{"formula": "ordered Mg0.2Zn0.8S(100) slab", "sg": "Imm2, #44", "case": "7.6 Å film", "xc": "PBEsol", "ionization energy [eV]": 6.14}